formula	case	theory	remark	core-level Al 2p3/2 binding energy (from the vacuum level of the adsorbate-free surface, calibrated to one measured line) [eV]
amorphous Al2O3 with 7.2 OH per nm²	surface Al atom (bonded to 5 O, and to O of the adsorbate; 1.9 Å below the adsorbate-free surface's top heavy atom) beside intact adsorbed tBuOH, coverage 0.90 per nm²	r2SCAN ΔSCF on r2SCAN+rVV10 geometries	one small patch, and a learned potential made the glass; the surface is metastable, as it has a lower form; its calibration, in a metal, may not carry over	79.98